DFT results

Calculations on a surface Ir atom (bonded to 9 Ir, and to Si of the adsorbate; 0.1 Å above the adsorbate-free surface's top heavy atom) beside reacted SiMe2Cl2 (split into C2H6ClSi (on Ir) and Cl (on Ir)) on clean (111) surface of iridium (adsorbed at an areal density of 0.98/nm²) with r2SCAN ΔSCF on r2SCAN+rVV10 geometries (remark: its lab check passed, but had no case like this; other products may be lower) yield a core-level Ir 4f7/2 binding energy (from the Fermi level, calibrated to one measured line) of 60.48 eV, a core-level Ir 4f7/2 binding-energy shift (relative to the substrate's own line) of -0.33 eV, an initial-state part of the Ir 4f7/2 shift (relative to the substrate's own line) of -0.54 eV and a final-state (screening) part of the Ir 4f7/2 shift (relative to the substrate's own line) of 0.21 eV.